Calculated properties

Crystal & Case & Method & Remark & Gibbs energy of activation at 25 °C taken as the largest increase from the reactants or any preceding minimum on or off the reaction path [kJ mol⁻¹] & log10 of the per-bond transition state theory rate in s⁻¹ at 25 °C in 1 M etchant \\
\hline
Sc–O bond cleavage in Sc(OH)F(H$_2$O)-OSc(OH)$_2$(H$_2$O) (a cluster model of Sc$_2$O$_3$) by H$_2$O$_2$ in aqueous solution with the reagent's O–O bond left intact & 3 extra explicit H2O, [etchant] = 1 M, incoming ligand coordinates to the metal first & LC-ωPBE-D3(BJ)/SMD//B3LYP-D4 & this method missed its lab check; the metal has fewer neighbors than in many solids, so may react far more easily than its film; the metal may hold too few waters; ωB97M-V's barriers on metals are below measured ones; forms with a further bridge, which can be much lower, were left out & 41.9 & 5.4 \\